With r2SCAN+U, we obtain for zinc nickel aluminum oxide (ZnNi$_{3}$Al$_{2}$O$_{8}$) (space group No. 8) a formation energy from the elements of -2.0 eV atom⁻¹.